Relaxed structures from a DFT study of Ga on Si's site near the interface of Si3N4 on the polar faces of GaN

They can include metastable forms and reference structures, such as a clean host or a free molecule. Learned potentials proposed many of the starting structures, and made any amorphous part.

A periodic cell (Ga76H21N146Si49, net moment 1 μB), relaxed in r2SCAN:
292
Lattice="11.4786 0 0 -0.4415 11.4701 0 -0.2932 -0.2245 23.9293" pbc="T T T"
H 7.195 10.35 0.076
N 10.247 1.244 0.445
N 9.263 4.405 0.724
N 0.06 6.572 0.705
N 7.072 1.96 0.821
N 6.181 4.931 0.795
N 10.604 9.623 0.818
N 1.766 0.427 0.903
N 3.905 2.676 0.875
N 0.838 3.569 0.864
N 3.103 5.775 0.881
N 8.354 7.345 0.932
N 5.321 8.065 0.956
N 2.224 8.861 0.964
N 7.5 10.408 1.049
N 4.444 11.146 1.002
Ga 8.816 2.491 1.259
Ga 9.306 10.975 1.308
Ga 0.474 1.676 1.369
Ga 4.802 6.254 1.427
Ga 1.847 7.038 1.436
Ga 10.172 7.845 1.403
Ga 0.896 10.176 1.422
Ga 3.438 0.886 1.548
Ga 5.751 3.13 1.455
Ga 2.652 4.074 1.478
Ga 11.013 4.837 1.497
Ga 7.898 5.55 1.474
Ga 6.651 0.29 1.558
Ga 7.055 8.62 1.564
Ga 3.981 9.339 1.564
N 0.386 1.745 3.349
N 8.831 2.508 3.284
N 10.126 7.845 3.347
N 9.259 10.942 3.303
N 5.689 3.248 3.4
N 2.606 3.998 3.419
N 10.997 4.817 3.396
N 7.904 5.544 3.39
N 4.846 6.308 3.398
N 1.724 7.082 3.401
N 0.838 10.125 3.401
N 6.593 0.209 3.484
N 3.504 0.95 3.478
N 7.037 8.611 3.473
N 3.951 9.364 3.484
Ga 1.7 0.451 4.002
Ga 10.121 1.237 3.992
Ga 7.057 2.006 4.003
Ga 0.838 3.502 4.013
Ga 9.233 4.262 4.002
Ga 6.129 5.024 4.027
Ga 3.056 5.799 3.997
Ga -0.031 6.599 4.033
Ga 8.37 7.33 4.027
Ga 2.151 8.867 4.036
Ga 10.552 9.652 3.985
Ga 7.504 10.42 4.023
Ga 3.93 2.738 4.053
Ga 5.266 8.076 4.069
Ga 4.388 11.159 4.084
N 9.207 4.275 5.947
N 10.515 9.649 5.939
N 1.682 0.466 5.967
N 10.087 1.228 5.955
N 7.011 1.996 5.96
N 3.906 2.753 5.993
N 0.811 3.515 5.959
N 6.115 5.031 5.965
N 3.023 5.802 5.953
N -0.078 6.583 5.97
N 8.333 7.338 5.962
N 5.233 8.09 6
N 2.127 8.877 5.98
N 7.457 10.411 5.971
N 4.352 11.166 6.018
Ga 6.566 0.211 6.601
Ga 3.447 0.97 6.601
Ga 0.368 1.739 6.608
Ga 8.764 2.494 6.596
Ga 5.674 3.248 6.599
Ga 2.573 4.024 6.598
Ga 10.972 4.787 6.583
Ga 7.877 5.553 6.566
Ga 4.783 6.298 6.589
Ga 1.702 7.082 6.569
Ga 10.086 7.88 6.587
Ga 7.004 8.626 6.575
Ga 3.897 9.374 6.59
Ga 0.796 10.156 6.593
Ga 9.208 10.918 6.606
N 3.424 0.979 8.545
N 8.728 2.499 8.543
N 5.642 3.243 8.545
N 2.544 4.018 8.548
N 10.95 4.789 8.532
N 7.842 5.57 8.501
N 4.756 6.291 8.53
N 1.668 7.079 8.502
N 10.053 7.908 8.53
N 6.967 8.637 8.513
N 3.866 9.369 8.524
N 6.524 0.203 8.561
N 0.344 1.745 8.567
N 0.768 10.16 8.551
N 9.171 10.921 8.56
Ga 9.162 4.302 9.116
Ga 6.09 5.023 9.145
Ga -0.114 6.605 9.092
Ga 8.284 7.358 9.115
Ga 5.202 8.089 9.097
Ga 2.092 8.862 9.124
Ga 4.289 11.157 9.144
Ga 1.673 0.467 9.2
Ga 10.055 1.23 9.18
Ga 6.963 1.984 9.184
Ga 3.868 2.754 9.193
Ga 0.795 3.521 9.216
Ga 2.975 5.805 9.153
Ga 10.493 9.68 9.231
Ga 7.406 10.402 9.185
N 9.122 4.337 11.04
N -0.179 6.641 11.005
N 8.244 7.378 11.033
N 5.18 8.064 11.024
N 1.659 0.473 11.142
N 10.014 1.239 11.121
N 3.849 2.764 11.14
N 6.068 4.998 11.095
N 2.935 5.819 11.091
N 2.065 8.838 11.054
N 4.226 11.12 11.08
N 6.942 1.97 11.155
N 0.767 3.539 11.215
N 10.462 9.738 11.243
N 7.362 10.398 11.159
Ga 10.886 4.868 11.606
Ga 4.723 6.284 11.648
Ga 3.842 9.304 11.611
Ga 6.415 0.169 11.713
Ga 8.727 2.556 11.681
Ga 5.61 3.229 11.745
Ga 7.795 5.618 11.702
Ga 1.571 7.061 11.674
Ga 9.981 7.914 11.703
Ga 6.906 8.596 11.702
Ga 3.411 0.971 11.825
Ga 0.308 1.713 11.803
Ga 0.831 10.156 11.784
Ga 9.067 10.996 11.837
Ga 2.554 4.064 11.854
H 0.224 1.452 13.342
H 3.581 1.111 13.39
N 8.963 2.912 13.532
N 10.692 5.214 13.526
N 4.906 6.183 13.544
N 6.077 0.069 13.56
N 7.961 5.726 13.636
N 1.213 7.209 13.572
N 9.793 7.837 13.61
N 6.82 8.303 13.61
N 3.889 8.751 13.579
N 1.432 9.983 13.609
N 2.922 4.294 13.711
N 8.986 -0.041 13.939
N 5.564 3.196 13.865
H -0.092 4.573 13.947
H 6.534 3.487 14.043
H 4.077 9.688 13.971
Si 9.082 4.548 14.055
Si 2.151 8.504 14.138
Si -0.38 6.865 14.156
Si 8.204 7.388 14.157
Si 5.277 7.706 14.164
H 0.413 2.636 14.348
Si 4.497 4.73 14.292
H 9.29 10.916 14.463
Si 5.657 1.421 14.585
Si 6.916 11.178 14.644
Si 8.868 1.675 14.697
N 0.52 3.388 15.037
Si 0.864 10.662 14.998
Si 2.144 3.904 15.159
N 7.287 1.399 15.3
N 1.552 0.794 15.522
N 10.697 10.635 15.57
N 9.166 4.245 15.716
N 3.377 2.82 15.793
N 4.68 0.613 15.887
N 10.129 1.762 15.92
N 10.929 6.746 15.884
N 8.185 7.752 15.896
N 5.231 7.897 15.88
N 2.302 8.566 15.858
N 4.668 4.996 16.019
N 6.515 10.247 16.007
Si 10.612 3.399 16.102
Si 3.042 1.251 16.236
N 1.933 5.261 16.235
Si -0.071 0.711 16.308
N 1.366 9.603 16.331
H 8.995 5.008 16.356
Si 6.746 8.587 16.485
Si 9.65 7.524 16.806
Si 3.791 8.338 16.757
H 6.614 2.353 16.851
Si 4.577 3.497 16.861
Si 0.445 5.706 16.922
Si 5.168 10.991 16.934
Si 3.389 5.48 17.125
Si -0.194 9.948 17.069
N 5.917 2.705 17.522
N 11.089 4.195 17.508
N 4.056 9.817 17.538
N 10.23 8.866 17.766
N 2.638 1.398 17.886
N 3.46 7.019 17.865
N 0.06 0.106 17.954
H 6.851 6.021 17.975
N 9.451 6.422 18.094
H 1.946 0.747 18.248
H 9.116 2.103 18.224
N 3.595 4.071 18.161
N 6.86 8.811 18.187
N 6.539 0.213 18.317
N 0.711 6.666 18.307
Si 5.984 1.725 18.948
N 9.838 2.183 18.941
Si 2.891 2.716 18.946
Si 8.02 5.986 18.873
Si 7.191 10.43 18.931
Si 10.181 3.882 19.012
Si 2.211 7.027 19.063
Ga 3.002 9.906 19.097
Si 10.763 6.47 19.221
N 8.883 10.779 19.236
Si 10.473 0.65 19.36
N 8.499 4.436 19.416
Si 9.975 9.409 19.403
N 4.305 1.981 19.844
Si 6.527 8.154 19.815
N 1.909 8.532 19.777
N -0.371 4.974 20
N 1.641 3.09 20.074
N 2.602 5.816 20.233
N 6.668 2.454 20.346
N 7.723 6.977 20.259
N 10.328 7.797 20.285
N 4.192 10.579 20.318
H 0.442 10.783 20.32
N 2.174 0.37 20.446
N 5.57 4.787 20.359
N 6.831 9.713 20.403
N -0.24 10.003 20.374
Si 7.281 4.04 20.532
N 4.981 7.744 20.528
Si 1.269 4.71 20.652
Si 5.114 3.17 20.825
Si 0.511 8.565 20.798
Si 3.778 0.442 20.854
Si 4.351 6.085 20.863
N 11.051 1.055 21.044
Si 1.247 1.608 21.05
Si 4.617 9.285 21.433
Si 8.927 7.421 21.485
Si 7.432 10.107 21.948
N 8.508 0.307 22.129
N 0.679 7.655 22.219
N 7.497 4.24 22.253
N 8.5 8.805 22.306
N 4.627 3.439 22.434
N 0.847 4.896 22.363
N 9.661 6.037 22.386
N 4.135 0.77 22.502
H 7.705 0.819 22.511
Si 9.931 1.276 22.459
N 10.242 3.063 22.543
H 1.658 7.693 22.515
N 1.746 2.284 22.585
H 5.607 6.007 22.622
N 3.402 9.325 22.628
N 5.781 10.113 22.591
Si 9.094 4.385 22.893
Si -0.131 6.255 22.869
Si 5.892 4.595 22.99
Si 3.48 2.248 23.099
Si 0.487 3.381 23.071
Si 4.223 10.707 23.222
H 10.251 9.361 23.725
H 8.028 7.259 23.849
H 4.945 7.962 23.873
H 2.156 8.772 23.887

A periodic cell (Ga76H21N146Si49, charge +1), relaxed in HSE06:
292
Lattice="11.4786 0 0 -0.4415 11.4701 0 -0.2932 -0.2245 23.9293" pbc="T T T"
H 7.192 10.369 0.074
N 10.235 1.257 0.441
N 9.231 4.423 0.713
N 6.146 4.983 0.749
N 0.043 6.582 0.7
N 7.055 1.984 0.82
N 10.594 9.636 0.825
N 1.757 0.441 0.914
N 3.892 2.692 0.857
N 0.813 3.578 0.86
N 3.084 5.793 0.876
N 8.34 7.371 0.927
N 5.305 8.088 0.964
N 2.214 8.875 0.967
N 7.488 10.427 1.046
N 4.434 11.152 0.994
Ga 8.8 2.504 1.266
Ga 9.296 10.985 1.319
Ga 0.462 1.684 1.378
Ga 5.734 3.154 1.447
Ga 4.771 6.288 1.443
Ga 1.829 7.053 1.446
Ga 10.158 7.862 1.413
Ga 0.886 10.19 1.435
Ga 2.633 4.09 1.473
Ga 10.991 4.849 1.495
Ga 7.875 5.578 1.463
Ga 6.638 0.308 1.559
Ga 3.43 0.898 1.552
Ga 7.041 8.643 1.573
Ga 3.965 9.356 1.584
N 8.821 2.52 3.28
N 9.249 10.954 3.308
N 0.375 1.755 3.351
N 5.678 3.269 3.386
N 2.594 4.011 3.411
N 10.982 4.829 3.39
N 7.887 5.558 3.376
N 4.832 6.323 3.402
N 1.712 7.093 3.404
N 10.116 7.856 3.352
N 0.829 10.136 3.407
N 6.583 0.224 3.482
N 3.498 0.964 3.476
N 7.027 8.625 3.478
N 3.939 9.378 3.496
Ga 1.693 0.463 4.007
Ga 10.111 1.248 3.999
Ga 7.045 2.021 4.001
Ga 0.826 3.514 4.014
Ga 9.219 4.276 4.001
Ga 6.118 5.04 4.031
Ga 3.043 5.809 4.005
Ga -0.042 6.608 4.038
Ga 8.358 7.342 4.032
Ga 2.14 8.877 4.048
Ga 10.543 9.663 3.995
Ga 7.493 10.434 4.031
Ga 3.921 2.753 4.052
Ga 5.257 8.091 4.079
Ga 4.38 11.174 4.093
N 9.2 4.284 5.944
N 10.51 9.657 5.945
N 1.678 0.474 5.97
N 10.081 1.236 5.957
N 7.005 2.005 5.957
N 3.902 2.762 5.99
N 0.805 3.523 5.958
N 6.11 5.04 5.965
N 3.017 5.81 5.956
N -0.084 6.59 5.973
N 8.328 7.346 5.964
N 5.228 8.098 6.006
N 2.121 8.883 5.988
N 7.451 10.419 5.975
N 4.347 11.175 6.023
Ga 6.561 0.22 6.606
Ga 3.442 0.979 6.606
Ga 0.364 1.746 6.61
Ga 8.757 2.503 6.596
Ga 5.668 3.257 6.601
Ga 2.567 4.031 6.6
Ga 10.965 4.794 6.586
Ga 7.872 5.561 6.572
Ga 4.778 6.306 6.595
Ga 1.696 7.088 6.577
Ga 10.081 7.886 6.593
Ga 7 8.634 6.582
Ga 3.893 9.382 6.598
Ga 0.791 10.164 6.6
Ga 9.204 10.925 6.612
N 3.425 0.981 8.549
N 8.728 2.503 8.544
N 5.642 3.247 8.546
N 2.544 4.022 8.549
N 10.948 4.792 8.535
N 7.843 5.573 8.506
N 4.756 6.295 8.535
N 1.667 7.082 8.509
N 10.053 7.91 8.535
N 6.968 8.639 8.52
N 3.868 9.371 8.532
N 6.525 0.206 8.565
N 0.345 1.748 8.569
N 0.769 10.163 8.558
N 9.171 10.924 8.565
Ga 9.162 4.304 9.12
Ga 6.09 5.027 9.148
Ga -0.114 6.607 9.098
Ga 8.285 7.36 9.123
Ga 5.204 8.092 9.105
Ga 2.093 8.865 9.13
Ga 4.291 11.16 9.147
Ga 1.674 0.47 9.204
Ga 10.055 1.235 9.178
Ga 6.963 1.987 9.185
Ga 3.868 2.757 9.191
Ga 0.795 3.524 9.214
Ga 2.976 5.808 9.156
Ga 10.495 9.681 9.235
Ga 7.405 10.404 9.188
N 9.128 4.334 11.046
N -0.173 6.64 11.013
N 8.251 7.376 11.044
N 5.188 8.061 11.035
N 1.666 0.471 11.149
N 10.019 1.239 11.121
N 3.854 2.764 11.14
N 6.074 4.996 11.099
N 2.941 5.819 11.096
N 2.071 8.836 11.061
N 4.235 11.115 11.086
N 6.947 1.968 11.158
N 0.773 3.54 11.213
N 7.367 10.395 11.166
N 10.468 9.735 11.252
Ga 10.892 4.866 11.605
Ga 3.848 9.3 11.615
Ga 6.422 0.167 11.715
Ga 8.731 2.553 11.683
Ga 5.615 3.227 11.739
Ga 7.802 5.614 11.705
Ga 4.729 6.279 11.653
Ga 1.577 7.06 11.677
Ga 9.989 7.91 11.712
Ga 6.914 8.592 11.711
Ga 3.422 0.97 11.821
Ga 0.314 1.715 11.796
Ga 2.561 4.063 11.848
Ga 0.838 10.153 11.789
Ga 9.074 10.996 11.825
H 0.228 1.454 13.344
H 3.621 1.117 13.397
N 8.971 2.904 13.538
N 10.707 5.201 13.534
N 6.089 0.068 13.566
N 7.975 5.713 13.641
N 4.918 6.164 13.552
N 1.224 7.202 13.581
N 9.807 7.818 13.624
N 6.832 8.287 13.626
N 3.899 8.733 13.592
N 1.449 9.972 13.619
N 2.932 4.28 13.713
N 5.57 3.186 13.873
H -0.08 4.559 13.949
N 8.99 -0.037 13.953
H 6.538 3.476 14.05
H 4.091 9.668 13.979
Si 9.098 4.538 14.053
Si 2.164 8.492 14.147
Si -0.365 6.849 14.161
Si 8.218 7.368 14.162
Si 5.288 7.687 14.166
Si 4.506 4.71 14.292
H 0.429 2.623 14.357
H 9.292 10.917 14.468
Si 5.66 1.418 14.583
Si 8.873 1.671 14.704
Si 6.923 11.182 14.65
N 0.538 3.372 15.047
Si 0.881 10.648 15.006
Si 2.158 3.894 15.158
N 7.29 1.395 15.31
N 1.56 0.779 15.534
N 10.715 10.621 15.576
N 9.187 4.236 15.716
N 3.386 2.81 15.799
N 4.69 0.609 15.895
N 10.139 1.754 15.932
N 10.955 6.732 15.899
N 8.202 7.734 15.908
N 5.243 7.879 15.888
N 2.308 8.555 15.877
N 4.671 4.98 16.025
N 6.524 10.239 16.01
Si 10.628 3.39 16.098
Si 3.051 1.24 16.236
N 1.941 5.251 16.237
Si -0.062 0.697 16.309
N 1.386 9.587 16.339
H 9.019 4.998 16.354
Si 6.76 8.577 16.474
H 6.615 2.339 16.842
Si 9.673 7.51 16.805
Si 3.807 8.327 16.757
Si 4.583 3.481 16.861
Si 0.458 5.686 16.933
Si 5.18 10.981 16.928
Si 3.393 5.46 17.115
Si -0.175 9.936 17.068
N 5.926 2.693 17.521
N -0.379 4.183 17.514
N 4.07 9.802 17.54
N 10.263 8.841 17.77
N 2.634 1.381 17.885
N 3.492 6.991 17.891
N 0.064 0.085 17.959
H 6.89 6.005 17.975
H 9.24 2.087 18.131
N 9.492 6.405 18.1
H 1.909 0.751 18.222
N 3.598 4.059 18.168
N 6.876 8.802 18.184
N 6.547 0.199 18.319
N 0.763 6.611 18.346
Si 5.996 1.711 18.935
N 9.864 2.168 18.933
Si 2.899 2.691 18.941
Si 8.063 5.978 18.871
Si 7.196 10.421 18.925
Si 10.212 3.865 19.017
Si 2.244 7.028 19.086
Ga 2.999 9.908 19.078
Si 10.791 6.456 19.236
N 8.888 10.756 19.245
Si 10.481 0.632 19.369
N 8.526 4.432 19.438
Si 9.993 9.399 19.393
N 4.323 1.95 19.823
Si 6.573 8.149 19.8
N 1.92 8.526 19.782
N -0.337 4.958 20.013
N 1.675 3.089 20.088
N 6.672 2.458 20.343
N 5.554 4.755 20.284
N 2.716 5.829 20.322
N 7.746 6.966 20.252
N 10.345 7.792 20.284
N 4.186 10.568 20.307
H 0.448 10.78 20.318
N 2.173 0.376 20.436
N 6.809 9.706 20.401
N -0.228 9.998 20.369
Si 7.292 4.034 20.523
Si 4.452 6.063 20.543
N 5.017 7.7 20.518
Si 1.294 4.684 20.686
Si 5.111 3.128 20.806
Si 0.515 8.559 20.797
Si 3.773 0.427 20.851
N 11.047 1.054 21.053
Si 1.241 1.601 21.055
Si 4.642 9.299 21.425
Si 8.944 7.422 21.48
Si 7.438 10.106 21.942
N 8.505 0.301 22.129
N 7.423 4.333 22.236
N 0.687 7.635 22.203
N 8.501 8.803 22.286
N 4.587 3.425 22.388
N 0.848 4.889 22.372
N 9.657 6.036 22.377
N 4.122 0.759 22.495
H 7.702 0.803 22.518
Si 9.92 1.278 22.475
N 10.198 3.073 22.536
H 5.225 5.93 22.488
H 1.656 7.694 22.522
N 1.719 2.278 22.588
N 3.425 9.304 22.612
N 5.785 10.116 22.58
Si 9.056 4.408 22.895
Si -0.137 6.252 22.873
Si 5.798 4.591 22.969
Si 3.449 2.23 23.092
Si 0.454 3.375 23.074
Si 4.219 10.697 23.221
H 10.246 9.376 23.734
H 8.024 7.301 23.847
H 4.917 8.004 23.886
H 2.143 8.78 23.894

A periodic cell (Ga76H21N146Si49, net moment 1 μB), relaxed in HSE06:
292
Lattice="11.4786 0 0 -0.4415 11.4701 0 -0.2932 -0.2245 23.9293" pbc="T T T"
H 7.206 10.356 0.038
N 10.161 1.237 0.463
N 0.001 6.622 0.546
N 9.153 4.409 0.676
N 6.987 1.981 0.828
N 6.124 5.012 0.758
N 2.163 8.867 0.843
N 10.538 9.643 0.792
N 4.319 11.12 0.844
N 1.689 0.441 0.869
N 3.819 2.737 0.87
N 0.737 3.57 0.854
N 3.041 5.787 0.879
N 8.298 7.373 0.932
N 5.255 8.097 0.896
N 7.413 10.421 1.023
Ga 8.734 2.508 1.259
Ga 9.23 10.978 1.324
Ga 0.398 1.682 1.377
Ga 5.684 3.196 1.406
Ga 10.921 4.878 1.418
Ga 4.738 6.279 1.414
Ga 1.763 7.037 1.358
Ga 10.125 7.85 1.355
Ga 0.839 10.191 1.4
Ga 6.54 0.295 1.493
Ga 3.369 0.923 1.483
Ga 2.559 4.101 1.48
Ga 7.836 5.579 1.457
Ga 3.911 9.351 1.506
Ga 6.993 8.63 1.559
N 0.355 1.746 3.349
N 8.798 2.512 3.276
N 10.959 4.838 3.338
N 1.686 7.097 3.347
N 10.105 7.854 3.314
N 9.222 10.943 3.303
N 6.54 0.207 3.431
N 3.475 0.958 3.425
N 5.653 3.273 3.37
N 2.563 4.012 3.417
N 7.874 5.558 3.377
N 4.812 6.327 3.383
N 3.91 9.372 3.422
N 0.816 10.13 3.37
N 7.002 8.621 3.463
Ga 1.682 0.457 3.995
Ga 10.091 1.242 3.996
Ga 7.014 2.012 3.966
Ga 3.902 2.748 4.031
Ga 0.797 3.516 4
Ga 9.207 4.275 3.983
Ga 6.101 5.04 4.017
Ga 3.021 5.817 3.978
Ga -0.055 6.606 4.014
Ga 8.351 7.342 4.014
Ga 2.121 8.865 4.022
Ga 10.532 9.652 3.978
Ga 7.462 10.432 4.015
Ga 5.231 8.091 4.058
Ga 4.346 11.165 4.065
N 7.015 1.994 5.934
N 9.22 4.277 5.931
N 3.028 5.808 5.942
N 10.536 9.649 5.935
N 1.695 0.458 5.963
N 10.099 1.224 5.958
N 3.91 2.748 5.979
N 0.813 3.512 5.952
N 6.123 5.036 5.957
N -0.06 6.583 5.959
N 8.351 7.346 5.953
N 5.237 8.098 5.99
N 2.138 8.875 5.968
N 7.465 10.416 5.962
N 4.352 11.162 6.004
Ga 6.571 0.212 6.595
Ga 3.454 0.968 6.617
Ga 0.388 1.732 6.62
Ga 8.772 2.496 6.584
Ga 5.681 3.249 6.59
Ga 2.582 4.026 6.592
Ga 10.985 4.789 6.585
Ga 7.892 5.556 6.559
Ga 4.792 6.3 6.59
Ga 1.719 7.085 6.586
Ga 10.11 7.879 6.595
Ga 7.016 8.626 6.571
Ga 3.903 9.373 6.606
Ga 0.817 10.151 6.615
Ga 9.226 10.911 6.611
N 8.777 2.496 8.535
N 5.683 3.237 8.539
N 2.589 4.013 8.549
N 11.004 4.783 8.533
N 7.896 5.563 8.495
N 4.805 6.284 8.533
N 1.731 7.082 8.525
N 10.124 7.902 8.542
N 7.019 8.626 8.511
N 3.91 9.355 8.542
N 6.568 0.195 8.556
N 3.462 0.964 8.569
N 0.406 1.722 8.588
N 0.832 10.142 8.581
N 9.233 10.904 8.569
Ga 9.22 4.299 9.124
Ga 6.146 5.017 9.149
Ga -0.043 6.593 9.12
Ga 8.352 7.351 9.115
Ga 5.257 8.078 9.116
Ga 10.105 1.224 9.184
Ga 7.012 1.98 9.178
Ga 3.912 2.747 9.204
Ga 0.845 3.508 9.229
Ga 3.031 5.794 9.18
Ga 2.151 8.854 9.204
Ga 7.462 10.395 9.183
Ga 4.339 11.142 9.163
Ga 1.725 0.434 9.271
Ga 10.566 9.673 9.28
N 9.218 4.335 11.048
N -0.049 6.616 11.034
N 8.371 7.367 11.029
N 5.285 8.038 11.043
N 10.09 1.233 11.121
N 7.02 1.964 11.146
N 6.166 4.982 11.1
N 3.031 5.788 11.122
N 4.309 11.092 11.096
N 1.744 0.408 11.246
N 3.919 2.749 11.158
N 0.842 3.512 11.225
N 2.177 8.818 11.157
N 7.455 10.391 11.153
N 10.587 9.73 11.313
Ga 10.98 4.855 11.649
Ga 6.502 0.16 11.7
Ga 8.806 2.555 11.685
Ga 5.688 3.216 11.748
Ga 7.896 5.618 11.717
Ga 4.822 6.257 11.681
Ga 10.118 7.884 11.722
Ga 7.028 8.578 11.693
Ga 3.973 9.276 11.699
Ga 0.379 1.69 11.833
Ga 1.686 7.03 11.762
Ga 3.511 0.953 11.854
Ga 2.616 4.039 11.894
Ga 9.162 10.991 11.851
Ga 0.971 10.086 12.005
H 3.72 1.103 13.429
H 0.258 1.452 13.376
N 6.151 0.056 13.54
N 9.028 2.932 13.531
N 10.829 5.181 13.589
N 8.118 5.755 13.639
N 5.029 6.104 13.576
N 10.031 7.794 13.615
N 7.029 8.261 13.579
N 1.414 7.084 13.677
N 4.139 8.692 13.653
N 2.942 4.239 13.776
N 9.087 -0.005 13.912
N 5.597 3.148 13.874
H 0.01 4.505 14
H 4.297 9.63 14.047
N 1.662 9.751 13.96
H 6.558 3.439 14.087
Si 9.196 4.552 14.072
Si 8.441 7.405 14.147
Si 5.541 7.606 14.194
Si 4.54 4.642 14.299
Si -0.192 6.817 14.262
H 0.445 2.567 14.438
Si 2.488 8.236 14.353
H 9.371 10.954 14.463
Si 5.695 1.385 14.588
Si 7.021 11.212 14.582
Si 8.919 1.708 14.702
N 0.553 3.317 15.122
Si 2.151 3.868 15.248
N 7.335 1.402 15.267
Si 1.007 10.49 15.296
N 1.63 0.711 15.568
N 9.228 4.263 15.732
N 10.755 10.588 15.668
N 8.523 7.886 15.843
N 4.743 0.554 15.899
N 10.161 1.765 15.922
N 3.333 2.8 15.928
N 3.109 7.6 15.864
N 5.787 7.696 15.909
N 6.683 10.233 15.905
N 4.588 4.953 16.009
N -0.391 6.777 16.019
Si 10.641 3.401 16.165
Si -0.022 0.73 16.278
Si 3.1 1.204 16.316
N 1.839 5.194 16.349
H 9.061 5.037 16.36
Si 7.114 8.645 16.417
Si 3.287 6.014 16.55
Si 9.819 7.579 16.912
Si 4.454 8.021 16.894
N 1.319 9.766 16.86
Si 5.366 10.938 16.86
Si 4.405 3.547 17.038
H 6.304 2.217 17.08
Si 0.443 5.723 17.177
Si -0.296 10.105 17.288
N 4.364 9.63 17.402
N 11.05 4.183 17.606
N 5.583 2.493 17.747
H 6.781 6.08 17.804
N -0.049 0.251 18.013
N 2.647 1.308 17.977
N 3.973 6.691 18.033
N 10.296 8.899 17.978
N 9.375 6.412 18.084
N 7.151 8.849 18.129
Ga 2.621 9.452 18.065
N 6.848 0.195 18.167
H 1.89 0.682 18.238
N 3.396 4.055 18.326
H 8.761 2.052 18.597
N 0.581 6.739 18.613
Si 7.885 5.992 18.776
Si 7.4 10.434 18.87
Si 2.638 2.683 19.002
Si 10 3.867 19.013
Si 5.87 1.321 19.127
N 9.652 2.174 19.071
N 8.283 4.4 19.284
Si 3.908 5.411 19.278
Si 10.414 0.68 19.409
Si 10.537 6.498 19.379
N 9.009 10.697 19.49
Si 6.516 8.208 19.648
N 2.11 8.781 19.718
Si 10.108 9.291 19.682
N 4.928 -0.006 19.942
N 1.209 2.942 19.962
Si 1.591 7.171 20.027
N 5.357 4.745 20.091
N 10.841 4.939 20.063
N 3.726 2.292 20.236
N 2.426 5.659 20.232
N 7.418 6.88 20.214
N 4.915 8.383 20.16
N 9.854 7.752 20.325
N 6.71 9.826 20.326
N 6.398 2.397 20.407
Si 7.051 4.003 20.386
N 2.099 0.269 20.59
Si 1.005 4.567 20.6
N -0.097 9.859 20.766
Si 1.661 10.027 20.836
Si 3.721 0.714 20.873
Si 4.903 3.253 20.852
Si 4.789 9.949 20.85
Si 1.103 1.571 21.097
N 10.968 0.932 21.158
H -0.476 10.707 21.203
Si 8.636 7.36 21.463
H 0.143 8.165 21.526
N 0.656 7.285 21.592
N 3.162 9.989 21.824
Si 7.285 10.111 21.94
N 7.317 4.3 22.13
N 8.385 0.281 22.182
N 0.691 4.788 22.314
N 8.165 8.722 22.338
N 9.484 6.01 22.362
N 5.573 10.282 22.426
H 7.575 0.811 22.516
N 4.086 0.989 22.527
Si 9.798 1.255 22.521
N 10.079 3.017 22.539
N 4.516 3.64 22.468
H 5.463 6.131 22.515
N 1.649 2.302 22.567
Si -0.229 6.196 22.659
Si 8.92 4.38 22.823
Si 5.77 4.75 22.937
Si 4.088 10.9 23.043
Si 3.397 2.433 23.082
Si 0.336 3.332 23.067
H 10.186 9.403 23.702
H 4.994 7.92 23.807
H 1.939 8.65 23.754
H 7.959 7.313 23.852
